When RbYMnTe3 (space group #63) is calculated with r²SCAN+rVV10, the ΔHf is -1.3 eV per atom.
We ran DFT (r2SCAN) on EuCu3Se3 (space group #148) and found that its ΔHf is -0.8 eV per atom.
We ran DFT (r2SCAN) on LaRu2Ga3 (space group #191) and found that its ΔHf is -0.5 eV per atom.
When MnF3·3H2O (space group #14) is calculated with r²SCAN+U+rVV10, the ΔHf is -1.6 eV per atom.
We ran DFT (r2SCAN) on SrMgZn2Al2 (space group #164) and found that its ΔHf is -0.2 eV per atom.
When ZrFePt6 (space group #123) is calculated with DFT (r2SCAN), the ΔHf is -0.7 eV per atom.
When MgTiAgAu (space group #216) is calculated with DFT (r2SCAN), the ΔHf is -0.3 eV per atom.
When CsUO2(SeO3)Cl (space group #14) is calculated with DFT (r2SCAN), the ΔHf is -2.2 eV per atom.
We ran DFT (r2SCAN) on K2(ClF4)(HF2) (space group #2) and found that its ΔHf is -1.9 eV per atom.
When Co2O(PO4) (space group #15) is calculated with r²SCAN+U, the ΔHf is -1.8 eV per atom.
When KInGa2Br8 (space group #147) is calculated with r²SCAN+rVV10, the ΔHf is -1.1 eV per atom.
We ran DFT (r2SCAN) on Ca2CuNiN2 (space group Pmmm) and found that its ΔHf is -0.7 eV per atom.
We ran DFT (r2SCAN) on Sr3Ir2Sn4 (space group #12) and found that its ΔHf is -0.6 eV per atom.
We ran DFT (r2SCAN) on Ti4IrN2 (space group #63) and found that its ΔHf is -1.5 eV per atom.
We ran DFT (r2SCAN) on Sc2TiP3 (space group #12) and found that its ΔHf is -1.5 eV per atom.
When La2Cu3Ag (space group #69) is calculated with DFT (r2SCAN), the ΔHf is -0.2 eV per atom.